DFT results

1. Mg₂Al₂Te₂S₃ (P3̄m1, No. 164): HSE calculated band gap 2.97 eV
2. LaPdPb (P6̄2m, No. 189): r²SCAN shear modulus 35 GPa, Young's modulus 93 GPa
3. MgGa2SnN4 (I-4): r²SCAN net magnetic moment 0.00 μB per atom
4. Sc₃CO₂ (Immm, No. 71): r²SCAN shear modulus 137 GPa, Young's modulus 329 GPa
5. RhRuO4 (Cmmm), (100) surface: r²SCAN surface energy 1.29 J/m²
6. Ag2CdGeTe2Se2 (C2), (130) surface: r²SCAN (remark: perhaps lowered by a distortion) surface energy 0.31 J/m²
7. MgPdIn(210) surface (F4̄3m, No. 216): r2SCAN+rVV10 surface energy 1.13 J/m²
8. Ag₈Zn₄In (C2/m, No. 12): r²SCAN bulk modulus 98 GPa